Calculated properties

| Compound | Space group | System | Functional | Remark | Result |
|---|---|---|---|---|---|
| AgZn$_2$GaSe$_4$ | Pm | Ge$_{Ga}$, 1/4 substitution | DFT-r2SCAN | - | substitutional energy 1.66 eV |
| Fe$_4$Pt$_4$Ni (110) | I4/mmm | 11.4-Å-thick slab | DFT-PBEsol | - | net spin moment 1.54 μB per atom |
| calcium nitride fluoride (001) | Fd-3m | 12.3-Å-thick slab | DFT-r2SCAN | - | IP 2.96 eV |
| Pt4Ni5 | - | (100) film, about 8 Å thick ({110} on the underlying cubic axes), with Co for the outermost Ni | DFT-r2SCAN | - | net spin moment 0.93 μB per atom |
| In3Ga5N8 | Cm | neutral H interstitial, 32-atom cell, from the pure elements | DFT-r2SCAN | - | formation energy 1.89 eV |
| zirconium tungstate | Pmn2$_1$ | F$_{O}$ (site 4 of 6), 1/32 substitution | DFT-PBEsol | - | substitutional energy 0.01 eV |
| As2OS2 | P1 | sheet, 1 layer | r2SCAN+D3(BJ) | - | ΔH$_f$ -0.45 eV per atom |
| CdZnTe$_2$ | P1 | V$_{Cd}$[0] (site 4 of 4), cell size N$_{atoms}$ = 32 | DFT-r2SCAN | - | average displacement of first-nearest-neighbor atoms away from the defect site -0.199 Å; maximum host-atom displacement 0.227 Å |
| Lu$_4$Te$_3$S$_3$O | C2 | - | DFT-HSE06 | - | median optical transition energy 5.059 eV |
| NbSn$_2$S$_3$Se$_3$ | P3m1 | Te$_{Se}$ (site 1 of 3), 1/12 substitution | r2SCAN+D3(BJ) | - | electronic density of states near the Fermi level (within about 0.4 eV) 0.239 states/eV per atom |
| CuSn$_4$ (101) | P4/nbm | 8.6-Å-thick slab | DFT-PBEsol | doubtful | electronic density of states near the Fermi level (within about 0.2 eV) 0.394 states/eV per atom |
| Fe2PtPdNi2 | P4/mmm | (110) surface, 3.7 Å film | DFT-r2SCAN | - | average nearest-neighbor distance ⟨d$_{NN}$⟩ 2.417 Å; height difference between the highest and lowest nuclei in the film 1.932 Å; minimum atomic pair distance r$_{min}$ 2.326 Å |
| Sc$_3$Ni$_3$LiZn$_2$Al$_3$ | Imm2 | - | vdW-DF2 | - | volume 15.7 Å3/atom |
| lanthanum yttrium oxide | P6/mmm | - | DFT-r2SCAN | - | ΔH$_f$ -3.51 eV per atom |
| Cr$_2$TiW$_2$N$_5$ | P3m1 | V$_{W}$[0] (site 1 of 2), cell size N$_{atoms}$ = 40 | PBEsol+DMFT | - | largest persistent d-electron local moment in the paramagnet 2.845 μ_B; max. instantaneous d moment 3.159 μ_B |
| Sc$_2$Nb$_2$BiAs | Cmcm | - | DFT-r2SCAN | - | volume 20.4 Å3/atom |
| MoFeRh$_{14}$ | P4/mmm | Fe$_{Rh}$[0] (site 4 of 5), cell size N$_{atoms}$ = 32 | DFT-r2SCAN | doubtful | average displacement of first-nearest-neighbor atoms away from the defect site -0.013 Å; maximum host-atom displacement 0.026 Å |
| BaAuZn$_2$Si (100) | I4mm | 8.8-Å-thick slab | DFT-PBEsol | - | γ$_{surf}$ 0.88 J/m² |
| CoNiCu$_2$ | R3m | - | DFT-HSE06 | doubtful: it includes the strain energy of another functional's geometry | ΔH$_f$ 0.04 eV per atom |
| Ni3Sn-type Ti$_3$In | - | W$_{Ti}$, 1/18 substitution | optB88-vdW | doubtful: it includes the strain energy of another functional's geometry | substitutional energy 0.56 eV |
| Ag$_4$C$_4$N$_4$TeS$_3$ | Pm | - | DFT-HSE06 | - | calculated band-gap energy 2.86 eV |
| YAgS$_2$ | P2$_1$2$_1$2$_1$ | As$_{S}$ (site 2 of 2), 1/16 substitution | DFT-PBEsol | - | a 4.056 Å; cell length b 6.447 Å; unit-cell parameter c 13.12 Å; ⟨d$_{NN}$⟩ (dopant site, 5-fold coordination) 2.711 Å; atomic volume change ΔΩ/Ω$_0$ 1.044 % |
| CaMg$_5$Ag$_2$ (100) | Immm | 7.2-Å-thick slab | DFT-PBEsol | - | work function 3.42 eV |
| AcOH | R-3m | S substituting for O, 1 in 8 | r2SCAN+rVV10 | - | calculated largest spacing between adjacent energy levels near the Fermi level 3.166 eV; calculated gap between the highest occupied and lowest unoccupied levels 3.166 eV |